Calculated properties

α-cristobalite SiO2(101) surface with 4.9 single silanols/nm², etch step (*O)2SiF2 + COF2(g) → (*O)SiF3 + *OCOF (COF2 breaking the Si-O back bond; once the site has reacted with 1 HF), 1.63 nm² slab model by r2SCAN+rVV10 (remark: charges from the smooth valence density) => Bader charge of the reacting Si atom at the transition state 3.29 e, Bader charge of the reacting O atom at the transition state -1.40 e, Bader charge of the reacting C atom at the transition state 2.24 e, Bader charge of the reacting F atom at the transition state -0.68 e
amorphous Si3N4 with 4.3 NH2 and 4.3 NH per nm², reaction RuCpEt(CO)2 → RuC9H10O2* (in which the surface's Si-N bond parts; RuCpEt(CO)2 = dicarbonyl(cyclopentadienyl)(ethyl)ruthenium) at a full inhibitor layer of acetylacetone (enol) (bound by Hacac + NH2* → C5H7O2* + NH3; 3.4 per nm²), less one molecule per cell,, 1.16 nm² cell by r2SCAN+rVV10 (remark: one patch of a glass that a learned potential made; the slab has a lower form) => Bader charge of the reacting Si atom at the transition state 3.08 e, Bader charge of the reacting N atom at the transition state -1.35 e, Bader charge of the reacting C atom at the transition state 0.99 e, Bader charge of the reacting O atom at the transition state -1.41 e